First-principles data

monoclinic TlK2RbBr4 (No. 10) (+3.6% biaxial strain parallel to (001), zero out-of-plane strain) was studied in GGA-PBEsol (remark: without LO-TO splitting), where its top optical phonon equals 113 cm-1.